First-principles data

When ordered CdTe0.25Se0.25S0.5 (space group I-42m) is calculated with PBEsol, with HSE06's band energies, the hole mobility weighted by the density-of-states effective mass to the power 3/2 is 31 cm² V⁻¹ s⁻¹ and the μh ⊥ c (tetragonal, trigonal or hexagonal) is 83 cm² V⁻¹ s⁻¹.
When beta-gallium(II) sulfide is calculated with PBEsol, with HSE06's band energies, the hole mobility weighted by the density-of-states effective mass to the power 3/2 is 75 cm² V⁻¹ s⁻¹ and the in-plane hole mobility (basal plane) is 19 cm² V⁻¹ s⁻¹.